First-principles data

| compound | case | functional | remark | reactive adsorption energy from the gas (negative if exothermic) [eV] |
|---|---|---|---|---|
| SiF3 adsorbed on α-cristobalite SiO2(101) with 4.9 single silanols per nm² | coverage 0.61 per nm², reacted: its Si on 1 O, H came loose from the slab, and in the surface 2 O-H bonds opened and 1 O-H bond formed | r2SCAN+rVV10 | this method missed its lab check; other products may be lower | -1.07 |
| acetone adsorbed on Si(100)-(2×1), with one H on each dimer atom | coverage 0.85 per nm², reacted: C3H7O (with H from the surface, on Si) | HSE06-D3//r2SCAN+rVV10 | not checked against measurements; other products may be lower | -1.75 |
| NH adsorbed on hydroxylated α-Al2O3(0001), with 15.3 bridging OH per nm² | coverage 0.73 per nm², reacted: NH2 (with H from the surface, on O) | ωB97M-V//r2SCAN+rVV10 | not checked against measurements; other products may be lower | -2.14 |
| SiMe3F adsorbed on hydroxylated monoclinic HfO2(-111), with 2.3 terminal OH and 2.3 bridging OH per nm² | coverage 0.76 per nm², reacted: split into SiC3H9 (on O) and F (on Hf), 1 Si-F bond opened | rev-vdW-DF2//r2SCAN+rVV10 | not checked against measurements; other products may be lower | -1.23 |